DFT results

We ran r2SCAN+U on Ti4W6O25 (Cmc21) and found that its formation energy from the elements is -2.51 eV atom⁻¹. When ScInTe2 (I4/mcm) is calculated with r2SCAN+rVV10, the formation energy from the elements is -0.80 eV atom⁻¹. We ran r2SCAN+rVV10 on CsSc17Hf5Se24S12 (P2/m) and found that its formation energy from the elements is -1.92 eV atom⁻¹. We ran r2SCAN+rVV10 on ordered MgBeTe1.5Se0.5 (C2) and found that its formation energy from the elements is -0.81 eV atom⁻¹.